Within HSE, an N dangling bond (backed by three Ga) with added F near the interface of SiO2 on the polar faces of GaN (1.1 Å into the GaN from interface 2, the N face, (000-1), of GaN against SiO2) (remark: one site in one model; the site was built around H, so may be tight; a lower structure may be missing; the passivant doesn't stay bonded at the defect; the defect moves or rebonds away from this site; not checked against measurements) is found to have a binding energy (positive if bound) relative to interstitial F 4.9 Å into the GaN (Fermi level at the CBM of GaN) of 0.80 eV.

Within r2SCAN+rVV10, one HF molecule in amorphous Si40O70 cell representing SiOₓ at x = 1.75 (at one cell's lowest site, centred 2.61 Å from the nearest atom of the undisturbed glass, closest contact H to O 1.67 Å, at rest) (remark: the glass is a bond-switching model) is found to have a Bader charge of the molecule of -0.04 e, a bond length in the molecule of 0.956 Å, a largest displacement of an atom of the glass of 0.08 Å and a strain energy of the glass of 0.07 eV.

the reaction Al(N(CH3)2)2(dmap)* → Al(N(CH3)2)(dmap)* + N(CH3)2* on Al/Cu-terminated η2-CuAl(001) (axes b < c < a) (dmap: 1-dimethylamino-2-propoxide) was studied in optB88-vdW//rev-vdW-DF2 (remark: this method puts whole depositions too far uphill), where its reaction energy (each species adsorbed separately) equals 0.05 eV.

An O atom (bonded to 4 Zn at 1.92 to 2.07 Å) in amorphous Ga-Zn oxide (Ga:Zn = 1:2) (defect-free, quenched sample 6) was studied in r²SCAN (remark: such values missed their lab check; a learned potential made the glass; the sign means little, as η is near 1), where its quadrupole coupling C_Q of ¹⁷O equals -1.55 MHz and its field-gradient asymmetry η equals 0.90.

Within harmonic transition-state theory on rev-vdW-DF2, the reaction NH3* → NH2* + H* on Ru(10-15) precovered with 2.2 tmm per nm² (1.35 nm² cell, tmm: trimethylenemethane) (remark: this method missed its lab check on clean surfaces' barriers; the layer has a lower arrangement that the search missed; counts from the reactant's rearranged layer; the top may be too high, as its layer is in a higher form than the reactant's; the search may have missed a lower arrangement of the layer; any barrier to entering the layer is left out) is found to have a log10 of the reaction probability per collision from the gas (300 °C, if the layer doesn't block it) of -1.0.

Within r2SCAN with HSE06 band edges, a vanadium-for-aluminum substitution in monoclinic ordered Sc0.125Al0.875N (space group Cm) (an ordered alloy, on the 2a site with 4 N neighbours at a mean 1.91 Å, with the pure elements as reservoirs) (remark: not checked against measurements) is found to have a formation energy with Fermi level in mid gap of 1.67 eV and a most stable charge with Fermi level in mid gap of 1 e.

Cu(dmap) adsorbed on Al/Cu-terminated θ-CuAl2(101) (dmap: 1-dimethylamino-2-propoxide) was studied in rev-vdW-DF2, where its shortest bond from adsorbate Cu to surface Al equals 2.45 Å, its shortest bond from adsorbate Cu to surface Cu equals 2.54 Å, its shortest bond from adsorbate O to surface Al equals 1.78 Å, its shortest bond from adsorbate O to surface Cu equals 2.13 Å, its longest C-C bond length within the adsorbate equals 1.53 Å and its C-O bond length within the adsorbate equals 1.42 Å.

Within PBEsol on HSE06 geometries, Si_Hf–C_O in orthorhombic HfO2 (space group Pca21) (charge +1, spin 1/2, on the O site with 4 Hf at a mean 2.18 Å, about C1 symmetry, nucleus: O with 3 Hf at 2.02 to 2.14 Å, 3.14 Å from the atom with the most spin) (remark: the electron may be partly the host's own) is found to have an isotropic ¹⁷O hyperfine coupling a of -6.79 MHz, an axial ¹⁷O hyperfine coupling b (A∥ = a + 2b) of -3.34 MHz, a quadrupole coupling eQVzz/h of ¹⁷O of 0.98 MHz and a net spin on the atom (in its Voronoi cell) of 0.027 electrons.

Within rev-vdW-DF2, the band of the symmetric Ge-H stretch of GeH3 bonded to Si (mixed with the symmetric Ge-H stretch of GeH3 bonded to Ge; one mode per cell) at the reacting site after the step Ge2H6(g) → GeH3* + GeH3* (at two bonded surface atoms (bare Si and bare Ge)) on otherwise H-covered Si(110) (1.3 nm² cell) (remark: the product may have lower forms) is found to have a mean length of the stretching bonds of 1.545 Å.

Within HSE, Al on Hf's site next to N on O's site in HfZrO4 (space group Pc) (polar orthorhombic phase, Hf and Zr in alternate (001) planes, charge +1, spin 1/2, on the O site with 2 Hf and 1 Zr at a mean 2.11 Å, about C1 symmetry, nucleus: N with 1 O at 1.40 Å, 1 Al at 1.93 Å and 1 Zr at 2.36 Å, part of the defect and with the most spin) is found to have an isotropic ¹⁴N hyperfine coupling a of 33.0 MHz, an axial ¹⁴N hyperfine coupling b (A∥ = a + 2b) of 42.0 MHz, a quadrupole coupling eQVzz/h of ¹⁴N of -6.70 MHz, a field-gradient asymmetry η of 0.61, a net spin on the atom (in its Voronoi cell) of 0.813 electrons and a net s spin on the atom (in its PAW sphere) of 0.022 electrons.

H_i defect in amorphous In-Sn-Zn oxide, cation ratio In:Sn:Zn = 4:1:1 (mean over O sites bonded to 3 In + 1 Zn) was studied in r²SCAN (remark: a learned potential made the glass; not checked against measurements), where its energy relative to the average O site (charge +1) equals -0.04 eV.

The band of the bend of OH bonded to Hf (mixed with the torsion of OH bonded to Si; one mode per cell) at the reacting site before the step O-HfCl2(OH)* + H2O → O-HfCl(OH)2* + HCl (earlier: HfCl4 binds at O-H and loses Cl as HCl, then H2O replaces the grafted group's Cl with OH, releasing HCl) on hydroxylated α-cristobalite SiO2(101) (single silanols, 4.9 OH/nm²) (1.6 nm² cell) was studied in r2SCAN+rVV10 (remark: not checked against measurements), where its infrared intensity (per cell, field normal to the surface) equals 21 km/mol.